Calculated properties

In-Ga-Zn oxide (amorphous, 2:3:1 metal atomic ratio), O atom (bonded to 1 In and 2 Ga at 1.86 to 2.27 Å), defect-free, melt-quenched sample 5 by r²SCAN (remark: such values missed their lab check; a learned potential made the glass) → C_Q(¹⁷O) 5.72 MHz, quadrupole asymmetry parameter η 0.19
3C-SiC (F-43m), interstitial O, neutral by HSE06 (partly with r²SCAN force constants) + T-matrix (remark: not checked against measurements; from a small supercell, whose images affect the defect strongly; rough, as an atom is too loosely held to be harmonic) → ν_res, lowest resonant scattering frequency of phonons, sharp or broad, from phase shifts 1.0 THz
hexagonal Ru (P63/mmc), S randomly substituted for Ru, defect-to-lattice-site ratio 12.0:100 by GGA-PBEsol (remark: many defects may have changed form on relaxing) → minimum interatomic distance r_min for S-S pairs 2.93 Å, smallest separation between any sulfur atom and its nearest ruthenium neighbour 2.18 Å, minimum interatomic distance r_min for Ru-Ru pairs 2.46 Å
tetragonal ordered Mg0.5Zn0.5Se (P-4m2), Sc-for-Zn substitution, ordered phase of the alloy by HSE06 (remark: less sure for a partly filled d or f shell; the host's gap may be too narrow; this method missed its lab check) → transition level ε(1+/0) measured from the VBM 2.78 eV, transition level ε(1+/0) measured down from the CBM 0.16 eV
adsorbate-free Mo(110), C atom (bonded to H, 2 C and Ru; one of 4 alike) of intact adsorbed Ru(EtCp)2, adsorbate coverage of 0.89 per nm² by PBEsol ΔSCF on r²SCAN+rVV10 geometries (remark: not checked against measurements; partly dissociated, with a bond stretched by over 18%; a charge-transfer final state, so the main line may lie higher) → core-level C 1s binding-energy shift (relative to C bonded to H, 2 C and Ru in gaseous Ru(EtCp)2, a mean over 4 such atoms, after adding the adsorbate-free surface's work function) -0.49 eV
rhombohedral GaInO4Zn (R3m), Zr-for-Zn substitution, ordered model, q = +2, n_def = 1×10²⁰ cm⁻³, without phonon-carrier scattering by PBEsol (partly with r²SCAN force constants) + T-matrix and Boltzmann transport (remark: the same calculation in r2SCAN missed its lab check on dopants that give free carriers; the defect's scattering is probably a little low; the real, disordered material conducts heat much less well) → κ_ph(300 K) along c 15.3 W/(m K)
Sn(NMe2)4 adsorbed on bare monoclinic HfO2(001), coverage 0.95 per nm², intact by r²SCAN+rVV10 (remark: the clean slab may have lower forms) → Bader charge on the adsorbate (net, positive for electron loss) 0.12 e, ΔE_vac on adsorption -0.82 eV
reaction Si2Cl6* → 2 SiCl3* on Si-terminated CoSi2(111) precovered with 1.3 iPr-amd per nm², 1.49 nm² cell, iPr-amd: N,N'-diisopropylacetamidinate by harmonic transition-state theory on rev-vdW-DF2 (remark: this method missed its lab check on clean surfaces' barriers; only an estimate, as no saddle converged; may be too fast, as any rise to the separated fragments isn't counted) → lg(k_fwd/s⁻¹) at 200 °C -7.6, lg(k_fwd/s⁻¹) at 300 °C -4.0, lg(k_fwd/s⁻¹) at 400 °C -1.4, log10(s_r) at 300 °C, with s_r the reactive sticking coefficient without blocking by the layer -16.8
surface obtained by adding 1.7 HF units per nm² to clean Si(100) with p(2×2) dimer buckling, recoil ejection of SiF from the surface, one run with SiF recoiling as a unit at an initial 8.453 eV along the outward normal, bound to the surface by 3 Si–Si bonds, its Si starting 1.50 Å below the uppermost atom, 1.18 nm² supercell at 0 K by r²SCAN molecular dynamics → increase in potential energy at t = 101.8 fs 6.46 eV, increase in potential energy at t = 127.3 fs 6.63 eV, increase in potential energy at t = 157.3 fs 6.83 eV
In-Ga-Zn oxide (amorphous, 1:3:2 metal atomic ratio), Ga atom (bonded to 5 O; 3.88 Å from the defect) at an O vacancy (charge 0; the missing O was bonded to 1 In, 2 Ga and 1 Zn; nearest metals In at 1.6 Å, Ga at 2.0 Å, Zn at 2.1 Å, Ga at 2.2 Å and Zn at 3.6 Å) by LAK on r²SCAN geometries (remark: such values missed their lab check; a learned potential made the glass) → ⁷¹Ga quadrupolar coupling constant C_Q -19.9 MHz
a free-standing (100) film of 6 cation layers cut from polar orthorhombic (Pca21) ZrO2, polar axis c, with 1 H2O taken up on each face per 26 Å² cell by HSE06 on r²SCAN+rVV10 geometries (remark: the same calculation in r2SCAN+rVV10 missed its lab check; the bare film is only metastable) → mean H2O uptake energy per molecule, relative to the adsorbate-free film (negative if downhill) -1.621 eV
the reaction CH3CH2OH* → CH2CH2OH* + H* on Ir(111) precovered with 7.8 Cl per nm², 1.03 nm² cell by harmonic transition-state theory on RPBE//rev-vdW-DF2 (remark: the layer rearranges into a higher form than its reference, and a lower one may exist; the barrier may be too high, as the path starts above the reactants' lowest state; the search may have missed a lower arrangement of the layer) → base-10 logarithm of the per-site reverse rate constant in s⁻¹ at 300 °C and unit coverages 9.5
amorphous In-Ga oxide (In:Ga = 3:1), O atom (neighbours Ga at 1.97 Å (which has 6 O), In at 2.10 Å (5 O), In at 2.19 Å (6 O), In at 2.29 Å (6 O)), defect-free, quenched sample 7, 1 eV broadening, energy scale calibrated to ZnO's measured peak by r²SCAN with half a core hole (remark: such values missed their lab check; a learned potential made the glass) → rising-edge energy at 0.25 Mb in the O K-edge absorption spectrum 531.96 eV, O K-edge absorption centroid position in the 528–548 eV window 538.84 eV, O K-edge XANES peak energy (peak 1 of 3) 534.0 eV, absorption peak position E_peak at the O K edge (peak 2 of 3) 539.4 eV, O K-edge XAS peak energy E_peak (3rd of 3) 547.0 eV
SiO2(101) (α-cristobalite, 4.9 single silanols/nm²), reaction O-InEt2* + NH3 → O-InEt(NH2)* + C2H6 (co-reactant's ligand exchange; following O-H* + InEt3 → O-InEt2* + C2H6; the grafted In is bonded to one O and one OH of the surface), simulation box cross-sectional area: 1.63 nm2 by transition-state theory on HSE06-D3(BJ)//r²SCAN+rVV10 with a CCSD(T) cluster correction (remark: r2SCAN+rVV10 missed its lab check on barriers; a lower path may exist) → log10 of the number of barrier crossings per second per free site from the gas at 1 Torr and 100 °C -4.2, log10 of the number of barrier crossings per second per free site from the gas at 1 Torr and 200 °C -2.7, log10 of the number of barrier crossings per second per free site from the gas at 1 Torr and 300 °C -1.8, log10 of the number of barrier crossings per second per free site from the gas at 1 Torr and 400 °C -1.0, log10(k/s⁻¹) from the adsorbed state at 100 °C -3.8, log10(k/s⁻¹) from the adsorbed state at 200 °C -0.2
cubic OsSi (Pm-3m), Os randomly substituted for Si, starting from ferromagnetic order, with defects on 12% of silicon positions, or 6.1 out of 100 sites in the crystal by GGA-PBEsol (remark: relaxed without spin) → approximate relative contribution of silicon to the PDOS at E_F 8 %, approximate relative contribution of osmium to the PDOS at E_F 92 %
aqueous ligand substitution [Sb(OH)6]⁻ + C2H5NO2 → [Sb(C2H4NO2)(OH)5]⁻ + H2O, ligand, in any protonation state: glycinate by ωB97M-V/C-PCM//B3LYP-D4 with no outer waters (remark: not checked against measurements, and ωB97M-V/SMD's mean absolute error on binding constants is 9.3 log units) → base-10 logarithm of the equilibrium constant at 25 °C -0.2